Computed values

bare AlN(10$\bar{1}$0) surface, Al atom (in AlCl2; bonded to 2 Cl, and to 2 N and Al of the surface) of reacted AlCl3 (split into AlCl2 (on Al and N) and Cl (on Al)), coverage 1.08 per nm²; HSE06 ΔSCF on r2SCAN+rVV10 geometries (remark: not checked against measurements; other products may be lower); ΔBE(Al 2p3/2) vs. gas-phase AlCl$_{3}$ (reference Al bonded to 3 Cl): -2.84 eV
clean (0001) face of Al$_{2}$O$_{3}$ in the alpha phase, surface Al atom (bonded to 3 O, and to Cl of the adsorbate; 0.5 Å above the adsorbate-free surface's top heavy atom) beside intact adsorbed BCl3, coverage 0.73 per nm²; r2SCAN ΔSCF on r2SCAN+rVV10 geometries (remark: its lab check passed, but had no case like this; at best metastable, as a reacted form is lower; a bond of the surface opens); Al 2p3/2 chemical shift referenced to the substrate's own Al 2p3/2 line: 0.91 eV; initial-state part of BE(Al 2p3/2) − BE(substrate Al 2p3/2): 0.61 eV; Al 2p3/2 XPS shift due to final-state effects, measured from the substrate's own peak: 0.30 eV
bare NiAl(110) surface, surface Al atom (bonded to 6 Ni and 4 Al, and to Co of the adsorbate; level with the adsorbate-free surface's top heavy atom) beside intact adsorbed Co(CO)3(NO), coverage 1.08 per nm²; PBEsol ΔSCF on r2SCAN+rVV10 geometries (remark: its lab check passed, but had no case like this); Al 2p3/2 chemical shift referenced to the substrate's own Al 2p3/2 line: 0.01 eV